beta-Si₃N₄, defect pair of Mg at the Si position and Ti at the Si position, net spin moment: 1 μB for charge +1, 0 μB for charge 0
functional: r2SCAN
remark: the spin is unsure; one charge would lose its carrier to a band; depends on the cell's size; such barriers missed their lab check, and real ones can be far lower
hole capture barrier Eb (classical, CCD, initial charge state q = 0): 0.14 eV
Marcus barrier height for hole trapping at the defect with charge 0: 0.14 eV

methylated silica glass (SiCOH) with equal numbers of methyl groups and Si atoms (simulation cell Si₂₂C₂₂O₃₃H₆₆), reaction Si-O + H2S → Si-SH + H-O of one molecule with one Si-O bond, at the TS for a typical Si–O bond with length 1.63 Å and Si–O–Si angle 133°, attacked Si having 3 O and 1 C neighbors, leaving O having 2 Si
functional: r2SCAN+rVV10
remark: the glass is a bond-switching model
separation between the Si under attack and the departing O: 1.97 Å
separation between the Si under attack and the incoming molecule's S: 2.39 Å
S(molecule)–H(transferred) distance: 2.00 Å
r(leaving O···transferred H): 1.01 Å

non-crystalline In–Ga–Zn oxide with [In]:[Ga]:[Zn] = 3:1:1, Ga atom (bonded to 4 O; to 5 O without the defect; 3.85 Å from the defect) at an O vacancy (charge +2; the missing O was bonded to 2 In and 2 Zn; nearest metals In at 2.0 Å, In at 2.2 Å, Zn at 2.6 Å, Zn at 2.9 Å and Zn at 3.1 Å)
functional: r2SCAN
remark: such values missed their lab check; a learned potential made the glass; includes a lasting rearrangement of the glass
⁷¹Ga QCC (C_Q): -30.1 MHz
EFG asymmetry parameter η: 0.77

F interstitial at the (114)[1-10] symmetric tilt GB in C11b WSi₂, solute coverage of one atom per 0.82 nm²
functional: RPBE
remark: not checked against measurements; on the faces it's nearly two separate defects
Rice-Wang embrittlement energy per solute atom, signed negative for embrittlers and positive for cohesion enhancers, solute not redistributed after cleavage: -3.47 eV

gas-phase dissociation IrCp(CO)(thf)⁺ → IrCp(CO)⁺ + THF, thf: tetrahydrofuran
functional: ωB97M-V//ωB97X-D3(BJ)
remark: not checked against measurements
reaction energy for dissociation at 0 K: 2.22 eV

WF6 adsorbed on GaN(0001), with H on three in four of the top Ga atoms, coverage 0.95 per nm², intact
functional: r2SCAN+rVV10
remark: the slab has an unscreened polarization field; a bond of the surface opens
Bader charge on the adsorbate (net, positive for electron loss): -0.34 e
E_vac(after adsorption) − E_vac(before adsorption): -0.02 eV

SiO₂/4H-SiC(11-20), added Si atom (bonded to 3 C at 1.88 to 1.95 Å and 1 Si at 2.58 Å; 2.6 Å into the 4H-SiC from the interface) at Si on C's site (charge +2; 2.6 Å into the 4H-SiC from the interface) in a stack
functional: r2SCAN ΔSCF on HSE06 geometries
remark: atoms' shifts narrowly missed their lab check; one small model of the interface; includes a wider rearrangement of the stack; atoms move off their sites; the frozen core made Si's shifts 12% too large in test molecules; not converged with the cell's size
EB(Si 2p) − ⟨EB⟩(Si 2p inside defect-free 4H-SiC): 0.44 eV

clean Si(001)-2×1, band of the antisymmetric deformation of GeH3 bonded to Ge (2 modes per cell) at the reacting site after the step GeH4(g) → GeH3* + H* (at neighbouring atoms of two dimers in one row (bare Si and bare Ge)), 2.4 nm² cell
functional: rev-vdW-DF2
remark: not checked against measurements; the product may have lower forms
IR intensity per cell with the field normal to the surface: 0.8 km/mol

reaction Rh(cod)(Cp)* + O* → Rh(cyclo[CCHCHCHCH])(cod)* + OH* on Rh(100), cod: 1,5-cyclooctadiene
functional: harmonic transition-state theory on r2SCAN+rVV10//rev-vdW-DF2
remark: the same calculation in rev-vdW-DF2 missed its lab check on barriers; an adsorbate's ring lies on the surface, and has nearly left its metal
log10(k_rev/s⁻¹) at 300 °C, per site at unit coverages: -16.0

Ge(110)-H surface, reaction CH3(g) + H* → CH4(g) (abstraction by a radical) at a surface Ge atom, 1.36 nm² simulation cell
functional: HSE06-D3(BJ)//r2SCAN+rVV10
remark: not checked against measurements
adsorption energy before reaction (negative if bound): -0.14 eV
E(separated products) − E(separated reactants): -1.60 eV
reaction energy from separated reactants to adsorbed products, before desorption: -1.73 eV
desorption energy of the gas-phase product: 0.13 eV

gaseous Mg(tBu)Cl, name: (tert-butyl)chloromagnesium
functional: binary-encounter-Bethe (BEB) theory on G0W0 levels//ωB97X-D3(BJ)
remark: not checked against measurements
total electron-impact ionization cross section at 70 eV: 18.5 Å²
total electron-impact ionization cross section at 100 eV: 17.6 Å²
total electron-impact ionization cross section at 200 eV: 13.5 Å²
total electron-impact ionization cross section at 500 eV: 7.67 Å²
total electron-impact ionization cross section at 1000 eV: 4.59 Å²

ZrSSe (Se-Zr-S from the top) on ZrSe₂ in the AbC BcA stacking, bottom-up stacking notation, uppercase anions, strained into a commensurate 1×1 cell
functional: rev-vdW-DF2
remark: not checked against measurements; sensitive to the choice of valence shells
interlayer sliding energy measured from the AbC AbC registry: 32.54 meV per unit cell
interlayer separation measured between the facing planes of atoms: 3.106 Å